RuGa contact on O-terminated diamond(111); r²SCAN with HSE06 band edges (remark: this method failed its lab check); electron Schottky barrier: 4.24 eV; hole Schottky barrier: 1.05 eV
TiN(001) on LaScO3(100) (orthorhombic perovskite structure); r²SCAN+rVV10 with HSE06 band edges; electron Schottky barrier: 1.64 eV
γ′-Cu3Al(001) deposited on tetragonal ZnGeP2(110); r²SCAN+rVV10 with HSE06 band edges (remark: this method failed a lab check: a barrier's change between two metals on one substrate); electron Schottky barrier: 1.07 eV; hole Schottky barrier: 0.80 eV
P4/mcc NbTe4(111) on R-3 In6WO12(0001); r²SCAN+rVV10 with HSE06 band edges (remark: this method failed a lab check: a barrier's change between two metals on one substrate); electron Schottky barrier: 0.32 eV; hole Schottky barrier: 3.40 eV
interface between a-SiTiO4 and InGaP2; r²SCAN with hybrid band edges (remark: a learned potential made the glass; this method failed its lab check); band offset CBM(SiTiO4) − CBM(InGaP2): 1.81 eV; band offset VBM(InGaP2) − VBM(SiTiO4): 3.028 eV
VFe contact on 4H-SiC(0001); r²SCAN with HSE06 band edges (remark: this method failed its lab check); electron Schottky barrier: 1.04 eV; hole Schottky barrier: 2.10 eV
In(001)/single-layer ZrS2; r²SCAN+rVV10 with HSE06 band edges (remark: this method failed a lab check: a barrier's change between two contacts, against spectra); electron Schottky barrier: 0.315 eV; hole Schottky barrier: 1.671 eV
Pd2Ge contact on GaN(0001); r²SCAN with HSE06 band edges (remark: this method failed its lab check); electron Schottky barrier: 1.34 eV; hole Schottky barrier: 1.81 eV